Simulation summary

CaZrP (P4/nmm)
functional: r2SCAN
N_3d(EF) of Ca in states/(eV·Ca atom): 0.12
N_4d(EF) of Zr in states/(eV·Zr atom): 0.56
N_3p(EF) of P in states/(eV·P atom): 0.025

Mn12P7 (P-6)
functional: r2SCAN
net magnetization: 0.00 μB per atom

Mg3CuGe2 (Pnma)
functional: r2SCAN
NN Cu–Ge separation: 2.38 Å
NN Mg–Ge separation: 2.66 Å
NN Mg–Cu separation: 2.69 Å

RhPtZn4 (C2/m)
functional: r2SCAN
reflectance at 450 nm: 50 %
reflectance at 550 nm: 55 %
reflectance at 633 nm: 58 %
reflectance at 650 nm: 59 %

Ba4GaN (C2/m)
functional: r2SCAN+rVV10
average net Bader charge per Ba atom: 0.83 e
average net Bader charge per Ga atom: -1.46 e
average net Bader charge per N atom: -1.85 e

HfGa (Pbcm)
functional: r2SCAN
elastic modulus c44: 88.5 GPa
elastic modulus c55: 77.2 GPa
elastic modulus c66: 88.0 GPa

SrAu4Al2 (I4/mmm)
functional: r2SCAN
interband part of Im ε(ω) at a photon energy of 0.5 eV: 84
interband part of Im ε(ω) at a photon energy of 0.75 eV: 51
interband part of Im ε(ω) at a photon energy of 1 eV: 38
interband part of Im ε(ω) at a photon energy of 1.25 eV: 29
interband part of Im ε(ω) at a photon energy of 1.5 eV: 25
interband part of Im ε(ω) at a photon energy of 2 eV: 20

C7H5ClN2O3 (P2_1/c)
functional: r2SCAN+rVV10
hole mass 9° off the a-axis: 6.9 m_0
hole effective mass along b: 11 m_0
hole effective mass at 9° from the normal to the ab plane: 29 m_0

RbLiScBr5 (C2/c)
functional: r2SCAN
bandgap (r2SCAN, SOC not included): 3.33 eV

RbPuTiCl6 (C2/c)
functional: r2SCAN+U+rVV10
net magnetization: 0.78 μB per atom

bismuth magnesium titanate (P2_1/c)
functional: r2SCAN shifted to the HSE06 gap
static refractive index n(0): 2.47
high-frequency dielectric constant: 6.10
index of refraction n for 589 nm light: 2.59
zero-frequency electronic birefringence Δn(0): 0.050
Δn at 589 nm: 0.058
V-number: 17

Ni2RhPd (Pmmm)
functional: r2SCAN
palladium electric field gradient (Vzz): 1.04 ×10²¹ V/m²
(Vxx − Vyy)/Vzz at the Pd site: 0.60
magnitude of the Pd quadrupole coupling constant: 16.6 MHz
Pd NQR frequency ν_NQR (highest line): 4.70 MHz

MgMnV(PO4)2F2 (P-1)
functional: r2SCAN+U
oxygen 2p occupation number per atom: 5.1
VBM-referenced center of mass of the occupied O 2p partial DOS: -4.43 eV
fluorine 2p occupation number per atom: 5.7
VBM-referenced center of mass of the occupied F 2p partial DOS: -5.75 eV

CaIn2Te4 (Cccm)
functional: r2SCAN+rVV10
magnitude of the In quadrupole coupling constant: 82.5 MHz
In NQR frequency ν_NQR (highest line): 12.9 MHz

Ba2ZrO4 (Pbam)
functional: r2SCAN + SOC
SOC-induced valence-band spin splitting: 0.00 meV
α (VB spin splitting): 0.00 eV Å
spin splitting of the conduction band: 0.00 meV
SOC-induced spin-splitting parameter α (conduction band): 0.00 eV Å

LaHfNi2Si2 (P-3m1)
functional: r2SCAN
maximum ρλ over the transport axes: 18.0 ×10⁻¹⁶ Ω m²